DFT results

With HSE06 on r2SCAN+rVV10 geometries, we obtain for hexagonal wurtzite AlN ((0001) film at -2% biaxial strain, uniform polarization reversal through the layered hexagonal structure) (remark: not checked against measurements) a switching barrier of 603.5 meV per formula unit.
With ωB97M-V without VV10//ωB97X-D3(BJ), we obtain for gaseous SiCl3(NSi2H6) (name: trichloro(disilylamino)silane) a dipole moment of 1.41 D.
With DD-r2SCAN, we obtain for a vacancy of As in zinc-blende GaAs in F-43m (net spin 0 μB at charge +3 and 1 μB at charge +2) (remark: one charge is never the lowest (negative U); other motions may carry the capture; such barriers missed their lab check, and real ones can be far lower) a Marcus capture barrier (electron capture at charge +3) of 0.40 eV.
Calculations on the (2 1 0) Mo3Si surface in #223 (outer planes as cut: Mo/Mo4Si/Mo/Si at depths of 0.0/0.5/1.1/1.6 Å) with rev-vdW-DF2 (remark: not checked against measurements) yield a surface energy (at mid-range chemical potentials) of 3.18 J/m², a surface energy (Si-poor limit) of 3.14 J/m² and a surface energy (Si-rich limit) of 3.22 J/m².
With harmonic transition-state theory on optB88-vdW//rev-vdW-DF2, we obtain for the surface reaction CH2C(CH2)CH2O(ads) → tmm(ads) + O(ads) on Ru(10-11) (tmm: trimethylenemethane) (remark: the same calculation in rev-vdW-DF2 missed its lab check on barriers) a log10 of the forward rate constant in s⁻¹ (200 °C) of 7.9, a log10 of the forward rate constant in s⁻¹ (300 °C) of 8.9, a log10 of the forward rate constant in s⁻¹ (400 °C) of 9.6 and a log10 of the backward rate constant in s⁻¹ (300 °C, per site at unit coverages) of -1.5.
Calculations on As on Si's site next to interstitial Cl in diamond cubic Si in Fd-3m (in its lowest form at each charge) with hybrid DFT (HSE06) yield a lowest principal value of the elastic dipole (positive if it expands the crystal) (charge 0) of 3.9 eV, a middle principal value of the elastic dipole (positive if it expands the crystal) (charge 0) of 5.6 eV and a highest principal value of the elastic dipole (positive if it expands the crystal) (charge 0) of 29.0 eV.
With PW6B95-D3(BJ)//ωB97X-D3(BJ), we obtain for the gas-phase conversion of B(CH3)3 to CH3B(CH3)SiH3 via silylation by SiH4 with release of CH4 (remark: not checked against measurements) a reaction enthalpy at 298 K of 23.7 kJ/mol.
With LAK on r2SCAN geometries, we obtain for an O atom (bonded to 1 In and 2 Ga; 3.12 Å from the defect) at an O vacancy holding one H (charge +1; as H on metal; the missing O was bonded to 3 Ga; nearest metals Ga at 1.8 Å, Ga at 2.3 Å, Ga at 2.8 Å, Ga at 3.0 Å and Ga at 3.1 Å) in a-InGaZnO (In:Ga:Zn = 1:4:1) (remark: such values missed their lab check; a learned potential made the glass) a quadrupole coupling C_Q of ¹⁷O of 5.03 MHz.
With one-shot HSE06 on r2SCAN+rVV10 orbitals and geometries, we obtain for a free-standing (100) film of 4 cation layers cut from polar orthorhombic (Pca21) Hf0.5Zr0.5O2 (polar axis c, Hf and Zr in alternate planes, bare) (remark: not checked against measurements; it may have no barrier to the lower form; only metastable) a surface energy (mean of both faces) of 1.41 J/m² and an energy relative to the bulk monoclinic (P21/c) phase of 627.4 meV per cation.
With hybrid DFT (HSE06), we obtain for an N dangling bond (backed by three Ga) near the interface of Al2O3 on GaN(0001) (1.1 Å into the GaN from interface 2, the N face, (000-1), of GaN against Al2O3, total charge 0, reaction: N• + H2 → N-H + H) (remark: one path at one site in one model; the start was held apart, and is no minimum; the released atom ends up bonded, not free; not checked against measurements) a reaction energy (final less initial state) of -0.84 eV.
Calculations on Cd-doped, O-deficient tetragonal ZrO2 (P42/nmc) with Cd on 9.38% of cation sites and compensating vacancies on 4.69% of O sites (stress-free, one quasi-random Zr29Cd3O61 cell) with hybrid DFT (HSE06) (remark: the same calculation in r2SCAN+rVV10 missed its lab check; the tetragonal cell is distorted, and is tetragonal only on average) yield a mean static permittivity (at fixed strain) of 31.7, a lowest principal static permittivity (at fixed strain) of 25.8, a middle principal static permittivity (at fixed strain) of 32.8 and a highest principal static permittivity (at fixed strain) of 36.4.
Calculations on the sixth transition state in the aqueous cleavage of the Si-N bond of Si(NH2)2(OH)-NHSiH3 (a cluster model of silicon nitride) by acetic acid (3 further explicit waters, etchant at 1 mol/L, associative path; at this point: H transfer) with B3LYP-D4/C-PCM yield a Si-N distance (bond to the leaving group) of 1.974 Å and a magnitude of the imaginary frequency of 916 cm-1.
With LAK on r2SCAN geometries, we obtain for a Ga atom (neighbours O at 1.81, 1.83, 1.83 and 1.89 Å; nearest metal Zn at 2.81 Å; 6.13 Å from the defect) at an O vacancy holding one H (charge 0; as H on metal; the missing O was bonded to 1 Ga and 2 Zn; nearest metals Zn at 1.5 Å, Zn at 2.1 Å, Ga at 2.7 Å, Ga at 3.0 Å and Ga at 3.4 Å) in amorphous Ga-Zn oxide (Ga:Zn = 1:1) (remark: a learned potential made the glass; this form is never the stable one in HSE06) a net s spin on the atom (in its PAW sphere) of 0.004 electrons, a net p spin on the atom (in its PAW sphere) of 0.004 electrons and a net d spin on the atom (in its PAW sphere) of 0.001 electrons.
Calculations on the gas-phase ligand exchange MoCl5 + SiH3N(CH3)2 → Mo(N(CH3)2)Cl4 + SiH3Cl with ωB97M-V//ωB97X-D3(BJ) (remark: not checked against measurements) yield a reaction enthalpy at 298 K of -83.2 kJ/mol, a Gibbs energy of reaction at 100 °C and 1 bar of -81.5 kJ/mol, a Gibbs energy of reaction at 200 °C and 1 bar of -80.2 kJ/mol, a Gibbs energy of reaction at 300 °C and 1 bar of -78.9 kJ/mol and a Gibbs energy of reaction at 400 °C and 1 bar of -77.5 kJ/mol.
Calculations on a free-standing rock-salt (Fm-3m) MgO(100) slab with 8 cation layers (2×2 cell, with 2 × (O replaced by 2 F) on each face per 35 Å² cell) with r2SCAN+rVV10 (remark: not checked against measurements) yield a spacing between cation layers 1 and 2 (counted from the surface, mean of both faces) of 2.604 Å, a spacing between cation layers 2 and 3 (counted from the surface, mean of both faces) of 2.103 Å, a spacing between cation layers 3 and 4 (counted from the surface, mean of both faces) of 2.095 Å and a spacing between cation layers 4 and 5 (counted from the surface, mean of both faces) of 2.096 Å.
Calculations on an O atom (bonded to 3 Ga; to 4 Ga without the defect; 3.82 Å from the defect) at an O vacancy holding one H (charge +1; as H on metal; the missing O was bonded to 3 Ga; nearest metals Ga at 1.8 Å, Ga at 1.8 Å, Ga at 2.6 Å, Ga at 3.1 Å and Ga at 3.4 Å) in amorphous form of Ga2O3 with DFT (r2SCAN) (remark: not checked against measurements; a learned potential made the glass; without the cell's charged background, about 0.2 eV higher per unit of positive charge; with the core hole its sign may differ) yield an initial-state O 1s binding-energy shift (relative to its element's mean in the defect-free film) of -0.23 eV and an initial-state O 1s binding-energy shift (relative to the same atom without the defect) of 0.20 eV.